Computed values

Compound, Space group, System, Functional, Result
MgP₂O₅F₂, Fdd2, -, PBE, density 1.22 g/cm³; cohesive energy 5.12 eV/atom
Mg₃TeS₂, Cmc2₁, -, r2SCAN, density 2.83 g/cm³; energy above competing phases 36 meV/atom; cohesive energy 3.65 eV/atom
CuBS₃, P2₁/c, -, r2SCAN, density 3.21 g/cm³; energy above competing phases 84 meV/atom; cohesive energy 4.10 eV/atom
Zr₃TiS₆, C2/m, -, r2SCAN, density 4.31 g/cm³; energy above competing phases 17 meV/atom; cohesive energy 5.74 eV/atom; states at Fermi level 0.45 per eV per atom
antiperovskite Rb3AuO, Pm-3m, -, r2SCAN+rVV10, density 4.82 g/cm³; energy above competing phases 35 meV/atom; cohesive energy 2.57 eV/atom
K₂ZrWN₄, I4̄, -, r2SCAN, density 4.56 g/cm³; energy above competing phases -12 meV/atom; cohesive energy 5.30 eV/atom
Sc₂Co₃Si, P6₃/mmc, -, PBE, density 6.01 g/cm³; energy above competing phases -12 meV/atom; cohesive energy 5.25 eV/atom; states at Fermi level 0.79 per eV per atom
UPt, Cmcm, no spin, r2SCAN, density 17.27 g/cm³; cohesive energy 6.10 eV/atom; states at Fermi level 1.48 per eV per atom
CsV₂HS₂, P4/mmm, -, r2SCAN+rVV10, density 4.39 g/cm³
Tl₄CuHgO₄, C2/c, -, r2SCAN+rVV10, density 8.75 g/cm³; energy above competing phases 90 meV/atom; cohesive energy 3.17 eV/atom
Sr₄Al₂Ti₂O₁₁, I4/mmm, -, r2SCAN, density 4.95 g/cm³; energy above competing phases 37 meV/atom; cohesive energy 6.23 eV/atom
CsNaCuSe₃, P6̄2m, -, r2SCAN, density 3.86 g/cm³; energy above competing phases 186 meV/atom; cohesive energy 2.84 eV/atom; states at Fermi level 0.08 per eV per atom
LuFe3B2, P6/mmm, no spin, r2SCAN, density 9.57 g/cm³; cohesive energy 5.24 eV/atom; states at Fermi level 1.09 per eV per atom
Ta₃CoGe, Pmc2₁, -, PBE, density 13.96 g/cm³; energy above competing phases 73 meV/atom; cohesive energy 6.88 eV/atom; states at Fermi level 1.00 per eV per atom
TbPt₃Ge₄, C2/m, -, r2SCAN, density 11.97 g/cm³; states at Fermi level 0.322 per eV per atom
BiBO3, R-3c, -, r2SCAN, density 6.82 g/cm³; energy above competing phases 17 meV/atom; cohesive energy 5.37 eV/atom